First-principles data

## InAl2N3 in P3m1, +3% uniaxial strain along [11-20]
PET-OMat-S (machine-learned potential) results
lowest optical phonon at the zone centre (negative if imaginary): 111.2 cm⁻¹

## MgGeN$_2$ (magnesium germanium nitride) in P3m1, +3% uniaxial strain along [0001], other dimensions held
r²SCAN results
lowest optical phonon at the zone centre (negative if imaginary): 164.8 cm⁻¹

## WZrTi2Si8 in Amm2
PET-MAD-S 1.6 (machine-learned potential) results
lowest optical phonon at the zone centre (negative if imaginary): 110.6 cm⁻¹

## ordered Sc$_{0.75}$In$_{0.25}$N in C2/m
GGA-PBEsol results
lowest optical phonon at the zone centre (negative if imaginary): 133.8 cm⁻¹
mean electronic relative permittivity: 9.694

## LuAlTa$_2$Se$_8$ in Cm
PET-MAD-S 1.6 (machine-learned potential) results
lowest optical phonon at the zone centre (negative if imaginary): 40.03 cm⁻¹

## Au$_2$PdSn$_3$ in R$\bar{3}$c
SevenNet-0 (machine-learned potential) results
lowest optical phonon at the zone centre (negative if imaginary): 22.48 cm⁻¹

## Sr2Y2CP2 in P-6m2
GGA-PBEsol results
lowest optical phonon at the zone centre (negative if imaginary): 57.96 cm⁻¹

## 1T-platinum(IV) selenide in P$\bar{3}$m1
DFT-LDA results
lowest optical phonon at the zone centre (negative if imaginary): 164.4 cm⁻¹

## 3R delafossite YCuO$_2$, +1% uniaxial strain along [0001], other dimensions held
SevenNet-0 (machine-learned potential) results
lowest optical phonon at the zone centre (negative if imaginary): 118.4 cm⁻¹

## W$_3$GeSi$_5$ in Cm
SevenNet-l3i5 (machine-learned potential) results
lowest optical phonon at the zone centre (negative if imaginary): 90.49 cm⁻¹

## YAl$_2$N$_3$ in Immm
r²SCAN results
lowest optical phonon at the zone centre (negative if imaginary): -244.9 cm⁻¹

## Mn3Ni3GeP2 in P-6
SevenNet-l3i5 (machine-learned potential) results
lowest optical phonon at the zone centre (negative if imaginary): 130.2 cm⁻¹

## ordered Zr$_{0.5}$Hf$_{0.5}$WSi$_2$ in Pm
SevenNet-l3i5 (machine-learned potential) results
remark: doubtful: it relaxed to a cell whose proportions differ from the given one's by over 8%
lowest optical phonon at the zone centre (negative if imaginary): 94.41 cm⁻¹

## Ga$_3$TeSe$_2$ in Cm
MACE-MPA-0+D3(BJ) (machine-learned potential) results
lowest optical phonon at the zone centre (negative if imaginary): 49.09 cm⁻¹

## rhombohedral tetraaluminium tricarbide, +3% uniaxial strain along [0001], other dimensions held
GGA-PBEsol results
lowest optical phonon at the zone centre (negative if imaginary): 166.6 cm⁻¹

## KNa$_5$S$_6$ in Amm2
PET-MAD-S 1.6 (machine-learned potential) results
lowest optical phonon at the zone centre (negative if imaginary): 51.93 cm⁻¹